Within DFT (PBEsol), W2ZrTiN4 (P3m1) (remark: without LO-TO splitting) is found to have a top zone-centre optical mode of 667 cm-1.